Hf2CuAgGe4 [P-4m2]; PET-OMAD-S (machine-learned potential); formation energy referenced to the P4/nmm phases of HfCuGe2 and HfAgGe2: 15.80 meV/atom